Calculated properties

SrHgSn (P6₃mc) was studied in PET-OMat-S (machine-learned potential), where its average volume per atom equals 30.0 Å³/atom. Within MS-PBEl, V₄CN (C2/m) (using the Ta₄CN cell parameters) is found to have a density of states within about 0.2 eV of the Fermi energy of 0.773 states/eV per atom. Sn₃CGe₂ (I4̄m2) was studied in DFT-PBEsol, where its lowest zone-center optical phonon frequency (negative if imaginary) equals 43.81 cm^-1. Within PET-OMat-S (machine-learned potential), Li₂AlGaI₈ (C2) is found to have an enthalpy of formation of -0.96 eV/atom.